Calculations on a C atom (in C4H10OSi; bonded to 2 H and 2 C) of the adsorbed product of the step O-H* + O-Si(nPr)(OMe)2* → (O)2Si(nPr)(OMe)* + MeOH (earlier: Si(nPr)(OMe)3 binds at O-H and loses OMe as MeOH) on SiO2 (amorphous, 4.1 surface OH per nm²) (adsorbed at a surface density of 0.69 × 10¹⁴ per cm²) with HSE06 ΔSCF on r2SCAN+rVV10 geometries (remark: its lab check passed, but had no case like this; one small patch, and a learned potential made the glass; the surface is metastable, as it has a lower form; the product may have lower forms) yield a C 1s core ionization energy (relative to the vacuum level of the surface with no adsorbate, calibrated using one experimental peak) of 290.87 eV.
With RPBE ΔSCF on r2SCAN+rVV10 geometries, we obtain for a C atom (in C2F3O2; bonded to 2 O and C) of reacted CF3COOH (split into C2F3O2 (on Ir) and H (on O)) on Ir(111), with a quarter layer of O in fcc hollows (2×2) (coverage 0.98 per nm²) (remark: its lab check passed, but had no case like this; other products may be lower) an EB(C 1s) (EF = 0, calibrated to one experimental line) of 287.18 eV.
Calculations on a C atom (in C6H6N; bonded to H and 2 C; one of 5 alike) of the adsorbed product of the step OH* + aniline → NHPh* + H2O on hydroxylated MgO(111) (13.1 bridging OH/nm²) (adsorbed at a surface density of 1.09 × 10¹⁴ per cm²) with HSE06 ΔSCF on r2SCAN+rVV10 geometries (remark: the product may have lower forms) yield a C 1s core ionization energy (relative to the vacuum level of the surface with no adsorbate, calibrated using one experimental peak) of 287.09 eV.
With RPBE ΔSCF on r2SCAN+rVV10 geometries, we obtain for a C atom (in C6H13S; bonded to 3 H and C) of reacted HexSH (split into C6H13S (on W) and H (on W)) on bare W(110) (coverage 0.88 per nm²) (remark: its lab check passed, but had no case like this; other products may be lower) an EB(C 1s) (EF = 0, calibrated to one experimental line) of 284.66 eV.
Calculations on a C atom (bonded to H and 2 C, and to Ru of the surface; one of 2 alike) of intact adsorbed thiophene on bare Ru(0001) (coverage 0.99 per nm²) with RPBE ΔSCF on r2SCAN+rVV10 geometries (remark: its lab check passed, but had no case like this; at best metastable, as a reacted form is lower) yield an EB(C 1s) (EF = 0, calibrated to one experimental line) of 284.41 eV.
With HSE06 ΔSCF on r2SCAN+rVV10 geometries, we obtain for a C atom (bonded to 3 H and Si; one of 3 alike) of intact adsorbed SiMe3(NMe2) on fluorinated monoclinic HfO2(-111), with 18.3 F per nm² (coverage 0.76 per nm²) (remark: its lab check passed, but had no case like this; the surface is metastable, as it has a lower form; a bond of the surface opens) a C 1s core ionization energy (relative to the vacuum level of the surface with no adsorbate, calibrated using one experimental peak) of 291.37 eV.
With r2SCAN ΔSCF on r2SCAN+rVV10 geometries, we obtain for a C atom (in C6H18HfN3; bonded to 3 H and N; one of 6 alike) of the adsorbed product of the step Si-H* + Hf(NMe2)4 → Si-Hf(NMe2)3* + HNMe2 on (0001)-oriented 4H-SiC with all top-layer Si atoms capped 1:1 by H (adsorbed at a surface density of 1.02 × 10¹⁴ per cm²) (remark: its lab check passed, but had no case like this; the product may have lower forms) a C 1s core ionization energy (relative to the vacuum level of the surface with no adsorbate, calibrated using one experimental peak) of 290.96 eV, a C 1s chemical shift referenced to the substrate's own C 1s line of 2.99 eV, a ΔBE_initial(C 1s) vs. substrate peak of 1.17 eV and a final-state contribution to the C 1s core-level shift relative to the substrate peak of 1.82 eV.
Calculations on a C atom (in C4H13N2Si; bonded to 3 H and N; one of 4 alike) of reacted SiH(NMe2)3 (split into C4H13N2Si (on Al and N) and C2H6N (on Al)) on clean AlN(10-10) surface (adsorbed at a surface density of 1.08 × 10¹⁴ per cm²) with HSE06 ΔSCF on r2SCAN+rVV10 geometries (remark: its lab check passed, but had no case like this; other products may be lower) yield a C 1s core ionization energy (relative to the vacuum level of the surface with no adsorbate, calibrated using one experimental peak) of 290.90 eV.
With r2SCAN ΔSCF on r2SCAN+rVV10 geometries, we obtain for a C atom (in C4H4S; bonded to H and 2 C, and to Mo of the surface; C-C 1.43 to 1.44 Å, C-surface Mo 2.25 Å) of reacted thiophene (rearranged) on bare Mo(110) (coverage 0.89 per nm²) (remark: its lab check passed, but had no case like this; other products may be lower) an EB(C 1s) (EF = 0, calibrated to one experimental line) of 284.27 eV.
Calculations on a C atom (bonded to N and C) of gaseous acetonitrile (MeCN) (free molecule) with HSE06 ΔSCF on r2SCAN+rVV10 geometries yield a C 1s XPS binding energy on the vacuum scale with single-line experimental calibration of 292.83 eV and an EB(C 1s) − EB(C 1s of C bonded to 4 H in gas-phase CH4) of 1.99 eV.
Calculations on a C atom (in C6H15O3Si; bonded to 2 H, O and C; one of 3 alike) of the adsorbed product of the step O-H* + Si(OEt)4 → O-Si(OEt)3* + EtOH on hydroxylated α-Al2O3(0001) termination with 15.3 μ-OH/nm² (adsorbed at a surface density of 0.73 × 10¹⁴ per cm²) with HSE06 ΔSCF on r2SCAN+rVV10 geometries (remark: its lab check passed, but had no case like this; the product may have lower forms) yield a C 1s core ionization energy (relative to the vacuum level of the surface with no adsorbate, calibrated using one experimental peak) of 291.37 eV.
Calculations on a C atom (bonded to 3 H and N; one of 2 alike) of intact adsorbed SiMe3(NMe2) on bare Al(111) (coverage 0.91 per nm²) with PBEsol ΔSCF on r2SCAN+rVV10 geometries (remark: its lab check passed, but had no case like this; the hole is probably overscreened in this small cell) yield an EB(C 1s) (EF = 0, calibrated to one experimental line) of 286.34 eV.
Calculations on a C atom (bonded to 3 H and C) of intact adsorbed HexSH on clean TiN(100) surface (adsorbed at a surface density of 0.86 × 10¹⁴ per cm²) with r2SCAN ΔSCF on r2SCAN+rVV10 geometries (remark: its lab check passed, but had no case like this; the hole is probably overscreened in this small cell) yield an EB(C 1s) (EF = 0, calibrated to one experimental line) of 286.21 eV.
With r2SCAN ΔSCF on r2SCAN+rVV10 geometries, we obtain for a C atom (bonded to 3 H and In; one of 3 alike) of intact adsorbed InMe3 on bare Si(100), with buckled dimers (p(2×2)) (coverage 0.85 per nm²) (remark: its lab check passed, but had no case like this; at best metastable, as a reacted form is lower) a C 1s core ionization energy (relative to the vacuum level of the surface with no adsorbate, calibrated using one experimental peak) of 287.27 eV.
Calculations on a C atom (bonded to 2 F, and to O and Ga of the surface) of intact adsorbed CF2 on amorphous InGaZnO4 with 6.9 OH per nm² (coverage 0.86 per nm²) with HSE06 ΔSCF on r2SCAN+rVV10 geometries (remark: its lab check passed, but had no case like this; one small patch, and a learned potential made the glass; the surface is metastable, as it has a lower form; a bond of the surface opens) yield a C 1s core ionization energy (relative to the vacuum level of the surface with no adsorbate, calibrated using one experimental peak) of 294.45 eV.
Calculations on a C atom (bonded to 3 H and Al, and to Ru of the surface) of intact adsorbed AlMe2(OiPr) on clean RuAl(110) surface (adsorbed at a surface density of 1.00 × 10¹⁴ per cm²) with RPBE ΔSCF on r2SCAN+rVV10 geometries (remark: its lab check passed, but had no case like this; at best metastable, as a reacted form is lower) yield an EB(C 1s) (EF = 0, calibrated to one experimental line) of 283.72 eV.